Simulation summary

Crystal & Space group & System & Method & Remark & Highest optical phonon frequency at Γ [1/cm] \\
\hline
Bi2Se2IBr & Pm & - & HSE06+D3 & without LO-TO splitting & 184 \\
Be2Zn3SSe4 & R3m & at 6 GPa & PBEsol & without LO-TO splitting & 587 \\
ε-trinickel nitride & - & - & r²SCAN & without LO-TO splitting & 623 \\
Mg2Nb2Se7 & C2/m & - & PBEsol & without LO-TO splitting & 297 \\
PtTe5 (platinum telluride) & P2/m, #10 & - & PET-OMat-S (machine-learned potential) & without LO-TO splitting & 154 \\
Fe7NiN2 (iron nickel nitride) & I4/mmm, #139 & - & PET-OMat-S (machine-learned potential) & without LO-TO splitting & 640 \\
ScAlF6 (scandium aluminum fluoride) & Fm-3m, #225 & - & PBEsol & without LO-TO splitting & 670 \\
Nb-In compound NbIn2 & P4/mmm, #123 & - & PBEsol & without LO-TO splitting & 196 \\
HfTaNbIr & F-43m & - & HSE06 & without LO-TO splitting & 209 \\
MgHg3O4 (magnesium mercury oxide) & P-43m, #215 & - & HSE06 & without LO-TO splitting & 497 \\
TiW5Si4 (titanium tungsten silicide) & P4/mmm, #123 & - & MACE-MPA-0 (machine-learned potential) & without LO-TO splitting & 306 \\
V-Pt compound V5Pt & Cmmm, #65 & - & HSE06 & without LO-TO splitting & 313 \\
CdS3TeZn3 & P3m1, #156 & - & Stillinger-Weber (force field) & without LO-TO splitting & 441 \\
distrontium diphosphate & C2/m, #12 & - & r2SCAN+D3(BJ) & without LO-TO splitting & 1109 \\
K3F2Br & Immm & +1.5% uniaxial strain along [100] & HSE06 & without LO-TO splitting & 218 \\
Ni2Al & Cmc21 & - & PBEsol & without LO-TO splitting & 371 \\
Sr2MgCrO6 (strontium magnesium chromium oxide) & I4/m, #87 & - & PBEsol & without LO-TO splitting & 772 \\
sodium indate & P6_3/mmc, #194 & on the lattice of NaYO2 & PBEsol & without LO-TO splitting & 452 \\
Sr2SnPbSi (strontium tin lead silicide) & Pm, #6 & +1.2% biaxial strain in the (010) plane & HSE06 & without LO-TO splitting & 281 \\
S3Se2Zn5 & R3m, #160 & - & PBEsol & without LO-TO splitting & 332 \\
hcp Ag & P63/mmc & +4.5% shear strain between [0001] and [11-20] & HSE12s & without LO-TO splitting & 160 \\
BiSb3Te6 & R3m, #160 & - & rVV10 & without LO-TO splitting & 155 \\
Hg3S5SeZn3 & P3m1, #156 & - & PBEsol & without LO-TO splitting & 328 \\
Sc2CS & I-42d & - & r²SCAN & without LO-TO splitting & 629 \\